Calculated properties

Crystal & Case & Method & Remark & Result \\
\hline
cleavage of H from the cyclic adsorbate cyclo[C(C(C)(CH$_3$))CCC(CH)CHCH]*, leaving cyclo[C(C(C)(CH$_3$))CCC(C)CHCH]* and H*, on Ru(0001) & - & rev-vdW-DF2 & this method missed its lab check & activation energy (E$_a$) relative to the adsorbed reactant state 0.55 eV \\
the reaction MoO2Cl2* → MoO2Cl* + Cl* on Mo(110) precovered with 8.0 Cl per nm² & 1.12 nm² cell & r2SCAN+rVV10//rev-vdW-DF2 & the same calculation in rev-vdW-DF2 missed its lab check on clean surfaces' barriers; the layer rearranges into a higher form than its reference, and a lower one may exist & activation energy (E$_a$) relative to the adsorbed reactant state 0.53 eV; TS energy vs. gas-phase reactant -1.48 eV; transition-state energy relative to that on the clean surface, both referenced to the gas phase 3.57 eV \\